DFT results

When Ce in place of Hf at the 180° domain wall on (010) in polar orthorhombic (Pca21) Hf0.5Zr0.5O2 (with the tetragonal pattern reversed and the polar layers in register, which is locally Pbca, cations ordered in planes that alternate along c, charge 0, defect at (0, 0, 0) of the non-polar parent's cell, one defect per 53 Å² of wall) is calculated with LDA on r2SCAN+rVV10 geometries (remark: not checked against measurements), the trapping energy of the defect at the domain wall, positive if attractive is 0.012 eV and the absolute domain-to-domain energy difference of the defect is 0.001 eV.

We ran r2SCAN+rVV10 on a free-standing (011) film of 5 cation layers cut from antipolar orthorhombic (Pbca) ZrO2 (indexed on a 10.1 × 5.3 × 5.1 Å cell, bare) (remark: this method missed its lab check) and found that its percentage change from bulk in the separation of cation layers 1 and 2 (labelled from the surface inwards, mean of upper and lower faces) is -9.7 % and its percentage change from bulk in the separation of cation layers 2 and 3 (labelled from the surface inwards, mean of upper and lower faces) is 4.5 %.

We ran PBEsol ΔSCF on r2SCAN+rVV10 geometries on a C atom (bonded to H, N and C, and to W of the surface; one of 2 alike) of intact adsorbed 1,3-dimethylimidazol-2-ylidene on bare (110)-oriented tungsten surface (adsorbed at an areal density of 0.88/nm²) (remark: its lab check passed, but had no case like this) and found that its carbon 1s electron binding energy below the Fermi level after calibration against a single experimental peak is 285.35 eV.

We ran LAK on r2SCAN geometries on a Ga atom (bonded to 4 O; 2.98 Å from the defect) at interstitial H (charge -1; as a hydroxyl; nearest metals Zn at 2.5 Å, Zn at 2.6 Å, In at 2.7 Å, Ga at 3.0 Å and Zn at 3.0 Å) in amorphous In-Ga-Zn oxide (In:Ga:Zn = 1:3:6) (remark: such values missed their lab check; a learned potential made the glass; it may ionize in a larger cell; metals trap two of the electrons, and in HSE06 such forms are almost never as stable as charge +1; includes a lasting rearrangement of the glass) and found that its ⁷¹Ga quadrupole coupling constant (C_Q) is 19.5 MHz.

When interstitial Ti inside the layer in free-standing monolayer InSe is calculated with HSE06, the equilibrium charge state at midgap is 1 e, the highest stable charge state is 2 e and the minimum stable charge state is -1 e.

When F atom loss from gaseous BFI to form BI is calculated with r2SCAN-D4//ωB97X-D3(BJ) (remark: not checked against measurements), the energy required to break the bond at T = 0 K is 5.99 eV.

When a Zn atom (neighbours O at 1.98, 2.03, 2.08, 2.15 and 2.49 Å; nearest metal Zn at 2.91 Å; 3.92 Å from the defect) at an O vacancy (charge +1; the missing O was bonded to 1 In, 1 Ga and 2 Zn; nearest metals Ga at 1.6 Å, In at 2.1 Å, Zn at 2.2 Å, Zn at 2.9 Å and Zn at 2.9 Å) in non-crystalline In–Ga–Zn oxide with [In]:[Ga]:[Zn] = 5:1:6 is calculated with HSE06 on r2SCAN geometries (remark: not checked against measurements; a learned potential made the glass; it may ionize in a larger cell; the isotropic part lacks core polarization; this form is never the stable one in HSE06), the isotropic HFCC of ⁶⁷Zn is 14.3 MHz, the ⁶⁷Zn hyperfine tensor eigenvalue closest to zero is 13.2 MHz, the ⁶⁷Zn hyperfine tensor eigenvalue of second-largest magnitude is 13.7 MHz and the ⁶⁷Zn hyperfine coupling A_zz (largest-magnitude principal value) is 15.9 MHz.

When [Ce(HO2)(H2O)6]²⁺ in aqueous solution (distorted square antiprismatic, doublet, ligand bound by 1 O and 1 OH, protonated at coordinated O; ligand, in any protonation state: peroxide) is calculated with ωB97M-V/SMD//B3LYP-D4 with no outer waters, the q_IAO(Ce) is 1.49 e, the IAO fragment charge of the HO2 ligand is -0.47 e, the average intrinsic atomic orbital (IAO) charge per coordinated water molecule is 0.16 e, the partial charge on the most positive H atom from intrinsic atomic orbital analysis is 0.430 e and the spin population ρ_s(Ce) is 1.01.

We ran PBE0-D3(BJ)//ωB97X-D3(BJ) on the gas-phase dissociative electron attachment e⁻ + SbCl2(SMe) → SbCl(SMe) + Cl⁻ (remark: not checked against measurements) and found that its thermochemical threshold E_th(0 K) is -0.14 eV.

When an O vacancy (charge +1; the missing O was bonded to 1 In and 2 Ga; nearest metals Ga at 1.8 Å, In at 2.3 Å, Ga at 2.6 Å, Ga at 3.4 Å and Ga at 3.8 Å) in amorphous In-Ga-Zn oxide (In:Ga:Zn = 2:3:1) is calculated with HSE06 (remark: not checked against measurements; a learned potential made the glass), the E(q) − [E(q+1) + E(q−1)]/2 (positive means charge state q is never stable) is 0.85 eV.

When the gas-phase dissociative electron attachment e⁻ + Te(NHMe)2 → Te(NHMe)⁻ + NHMe is calculated with PBE0-D3(BJ)//ωB97X-D3(BJ) (remark: not checked against measurements), the thermochemical threshold E_th(0 K) is 0.45 eV.

When β-Ga2O3 (C2/m) with Ge on 4.17% of the Ga sites (1.6×10²¹ cm⁻³) (periodic array of neutral dopants, site beside 4 O, at the undoped r2SCAN lattice, site symmetry m) is calculated with r2SCAN (remark: the same calculation in HSE06 missed its lab check; another form is close in energy, and other methods may prefer it), the relative change in optical effective mass due to spin-orbit coupling for the undoped host with rigid bands at the same electron density is 0.0 %.

We ran r2SCAN on wurtzite GaN with La on 4.17% of the cation sites (stress-free, one quasi-random Ga46La2N48 cell) (remark: not checked against measurements) and found that its lattice constant a is 3.217 Å and its lattice constant c is 5.230 Å.

When an F atom (bonded to Si of the surface) of reacted XeF2 (split into CH3FXe (with CH3 from the slab, with no bond to the surface) and F (on Si)) on CH3-functionalized α-cristobalite SiO2(101) with 4.9 Si–CH3 sites/nm² (adsorbed at an areal density of 0.61/nm²) is calculated with r2SCAN ΔSCF on r2SCAN+rVV10 geometries (remark: its lab check passed, but had no case like this; other products may be lower), the fluorine 1s ionisation energy referred to the adsorbate-free surface's vacuum level after calibration against a single measured line is 691.70 eV.

We ran LAK + defect scattering theory on a Nb(i) center in Al3Nb (niobium trialuminide) in I4/mmm (one host Al atom dislodged from its regular site, D022 ordering) (remark: not checked against measurements; only the initial slope, as a whole at.% may add far less; less reliable, as a host atom has left its site; may not be converged with the cell's size) and found that its average residual resistivity per at.% over crystal directions, dilute limit is 406 μΩ cm per at.%.

When pseudomorphic V on clean cubic TaN(100) (coverage of 1 monolayer) is calculated with r2SCAN+rVV10 (remark: depends on the slab's thickness, as the crystal is unstable; includes a change of the substrate itself; a soft, vacancy-free slab, unlike the real crystal; the slab's layers can slide, which moves energies by 0.2 eV), the work function, φ is 3.55 eV, the shortest interfacial bond length to substrate N is 2.08 Å, the QTAIM (Bader) charge per atom of the first layer is 0.52 e, the abs(m_s) per atom in the topmost layer, Hirshfeld partitioning is 2.38 Bohr magnetons and the top-layer d-band centroid relative to the Fermi energy is 0.95 eV.

We ran r2SCAN on an O atom (bonded to 1 In, 1 Ga and 2 Zn; 2.98 Å from the defect) at an O vacancy holding two H (charge +2; as one H on metal and a hydroxyl; the missing O was bonded to 2 Ga and 1 Zn; nearest metals Ga at 1.8 Å, Zn at 1.9 Å, Ga at 2.4 Å, In at 2.8 Å and Zn at 3.6 Å) in non-crystalline InGaZnO4 formed by cooling at 270 kelvin per picosecond (remark: not checked against measurements; a learned potential made the glass; includes a lasting rearrangement of the glass; without the cell's charged background, about 0.2 eV higher per unit of positive charge; with the core hole its sign may differ) and found that its initial-state ΔBE(O 1s) vs. the O mean in the defect-free film is -0.05 eV and its initial-state ΔBE(O 1s) vs. the same atom without the defect is -0.02 eV.

When an O atom (bonded to 1 Si at 1.62 Å and 2 Zr at 2.18 to 2.23 Å; 0.6 Å into the amorphous SiO2 from the interface) in a stack of amorphous ZrO2 on an amorphous SiO2 substrate is calculated with r2SCAN ΔSCF on HSE06 geometries (remark: atoms' shifts narrowly missed their lab check; one small model of the interface; includes this model's interface dipole), the ΔE_B(O 1s) referenced to the average line position inside the a-ZrO2 layer is 0.88 eV.

We ran r2SCAN+rVV10 on the reaction O(surface) + F2(g) → 2 F(surface) + 1/2 O2(g) on initially bare MgO(100), after replacing 2.8 O per nm² by 2 F each (surface area of 1.41 nm² per cell) (remark: not checked against measurements; a rebuilt layer, which a real surface needn't reach) and found that its mean ΔE_rxn from zero up to this coverage is -5.34 eV.

We ran ωB97M(2)//PBE0-D3(BJ) on the gas-phase reaction TaCl4(OMe) → TaCl4 + OMe (remark: not checked against measurements) and found that its bond strength as the dissociation enthalpy at T = 298 K is 396.1 kJ mol⁻¹.

We ran HSE06-D3(BJ)//r2SCAN+rVV10 on the reaction N-H* + Ru(tmm)(CO)3 → N-Ru(CO)3(tmm·H)* (Ru(tmm)(CO)3 = tricarbonyl(trimethylenemethane)ruthenium) at a full inhibitor layer of HCOOH (bound by HCOOH + NH2* → CHO2* + NH3; 4.3 per nm²), less one molecule per cell, on amorphous Si3N4 with 4.3 NH2 and 4.3 NH per nm² (1.16 nm² cell) (remark: not checked against measurements; its edge-sharing tetrahedra may be unusually reactive; one patch of a glass that a learned potential made; the slab has a lower form) and found that its E(adsorbed products) − E(separated reactants) is -0.07 eV.

We ran r2SCAN on interstitial H at the threading edge (a-type) dislocation in SiC in P63mc (4H polytype, Burgers vector 1/3⟨11-20⟩, line along [0001], glide plane (1-100), lowest core structure found, one defect per 10.1 Å of line) (remark: this method missed its lab check in Si; may not be converged with the cell's size; a better reconstructed core would probably bind less) and found that its E_b to the dislocation (E_b > 0 attractive), E_F at midgap, q_core = -1, q_bulk = +1 is 3.92 eV, its defect–dislocation interaction energy at defect charge q = +1, with attraction counted as positive is 3.29 eV, its defect–dislocation interaction energy at defect charge q = 0, with attraction counted as positive is 4.40 eV and its defect–dislocation interaction energy at defect charge q = -1, with attraction counted as positive is 4.02 eV.

When the reaction Al(CH2CHCH2)(N(CH3)2)* → Al(CH2CHCH2)* + N(CH3)2* on Al/Ir-terminated IrAl(110) is calculated with r2SCAN+rVV10//rev-vdW-DF2 (remark: the same calculation in rev-vdW-DF2 missed its lab check), the activation energy (E_a) relative to the adsorbed reactant state is 1.12 eV.

When an O atom (in CH2O2; bonded to C, and to Si of the surface) of reacted HCOOH (inserted into a surface Si-Si bond) on Si(100)-(2×1) with one OH and one H coadsorbed on each dimer in a non-alternating arrangement along the row (adsorbed at an areal density of 0.85/nm²) is calculated with r2SCAN ΔSCF on r2SCAN+rVV10 geometries (remark: other products may be lower), the oxygen 1s ionisation energy referred to the adsorbate-free surface's vacuum level after calibration against a single measured line is 536.26 eV.

When Co substituting for Al at the Σ3 (111)[1-10] symmetric tilt grain boundary in CsCl-type RuAl (1.62 solute atoms per nm²) is calculated with PBEsol + Landauer transport (remark: the same calculation in r2SCAN missed its lab check on pure metals' clean boundaries; what a magnetic solute adds depends strongly on the functional; may not be converged), the RA_↑ is 3.70 fΩ m² and the spin-down RA product is 3.37 fΩ m².

We ran B2GP-PLYP-D3(BJ)//ωB97X-D3(BJ) on the gas-phase dissociative electron attachment e⁻ + Hf(OMe)3(SMe) → Hf(OMe)3⁻ + SMe (remark: not checked against measurements) and found that its thermochemical threshold E_th(0 K) is 3.57 eV.

We ran r2SCAN+rVV10 on Ga-substituted Al0.83Sc0.17N in the zinc blende structure, with a Ga cation site fraction of 33.3% (relaxed lattice parameters and positions (zero stress), one Al24Ga16Sc8N48 SQS, no configurational averaging) and found that its lattice constant a is 4.489 Å.

When the reaction butanal → butanal* (bound by its C and its O) on amorphous Al2O3 with 7.2 OH/nm² (A = 1.11 nm² per cell) is calculated with HSE06-D3(BJ)//r2SCAN+rVV10 (remark: r2SCAN+rVV10 missed its lab check on barriers; includes a surface proton's move; one patch of a glass that a learned potential made; the slab has a lower form), the activation barrier from the adsorbed state is 0.58 eV.

When the reaction TiI4* + Si* → TiI3* + SiI* on Si/Ti-terminated C54-TiSi2(131) (axes a < b < c) is calculated with harmonic transition-state theory on rev-vdW-DF2 (remark: this method missed its lab check on barriers; the surface itself rearranges; close to its periodic image, so may depend on the cell's size), the log₁₀(k_−1/s⁻¹), reverse step, per site with θ = 1 for each reacting adsorbate, T = 300 °C is 7.5.

When V_O + F near the interface of a-HfO2 on a-InGa3Zn2O8 (0.1 Å deep in a-HfO2, measured from interface 2) is calculated with HSE06 (remark: one site in one model; the defect moves or rebonds away from this site; a lower structure may be missing; not checked against measurements), the defect passivation energy, F2 molecule reference, mid-gap Fermi level of amorphous InGa3Zn2O8 (negative = energy released) is -2.02 eV and the ΔE_pass for HF → passivated defect + 1/2 H2, E_F at midgap of a-InGa3Zn2O8 (negative = exothermic) is 0.88 eV.

We ran collision theory for hard spheres 5 Å across on the gas-phase ligand exchange Al(CH3CH(CH3)O)(CH3)2 + BH3 → AlH(CH3CH(CH3)O)(CH3) + BH2CH3 (remark: not checked against measurements; no saddle was found, and the real rate may be far lower; the pair may be trapped as a complex) and found that its upper-bound log₁₀[k_∞(100 °C)/(cm³ molec⁻¹ s⁻¹)] is -9.2, its upper-bound log₁₀[k_∞(200 °C)/(cm³ molec⁻¹ s⁻¹)] is -9.2, its upper-bound log₁₀[k_∞(300 °C)/(cm³ molec⁻¹ s⁻¹)] is -9.1 and its upper-bound log₁₀[k_∞(400 °C)/(cm³ molec⁻¹ s⁻¹)] is -9.1.

We ran r2SCAN on r2SCAN+rVV10 geometries on polar orthorhombic Pca2₁ Hf0.5Zr0.5O2 with La on an Hf site paired with a vacant O site at the 180° domain wall on (010) (cations ordered in alternating (001) layers, Pbca-type wall reversing the tetragonal pattern but keeping polar-layer registry, q = +1 complex involving a 3-coordinate O site, at (0, 0, 0) and (-0.25, -0.25, -0.25) in the paraelectric parent cell, one per 53 Å² of wall, switching path with O going through the cation plane) (remark: not checked against measurements) and found that its E_b of the pristine domain wall (same wall area) is 0.774 eV.